Simulation summary

## Ni2Si in P-62m
DFT (PBEsol) results
mean density of states in a window of roughly ±0.4 eV centred on EF: 0.448 states/eV per atom